## the reaction CH3CH2OH* → CH3CHOH* + H* on Mo(110) precovered with 10.7 F per nm², 1.12 nm² cell
rev-vdW-DF2 results
remark: this method missed its lab check on clean surfaces' barriers; the layer has a lower arrangement that the search missed; the barrier may be too high, as the path starts above the reactants' lowest state; the layer rearranges into a higher form than its reference, and a lower one may exist; any barrier to entering the layer is left out
ETS − E(gas-phase reactant): -0.02 eV

## dissociation of adsorbed RuO2 into adsorbed RuO and O on CO-precovered Ru(0001) (3.9 CO per nm²), 1.02 nm² cell
optB88-vdW//rev-vdW-DF2 results
remark: the same calculation in rev-vdW-DF2 missed its lab check on clean surfaces' barriers; any barrier to entering the layer is left out
ETS − E(gas-phase reactant): -4.26 eV

## reaction RhCp(CO)2* → Rh(CO)2* + (Cp)* on Rh(111) precovered with 1.3 (Cp) per nm², 1.57 nm² cell
optB88-vdW//rev-vdW-DF2 results
remark: the same calculation in rev-vdW-DF2 missed its lab check on clean surfaces' barriers; DFT didn't follow the whole path
ETS − E(gas-phase reactant): -2.76 eV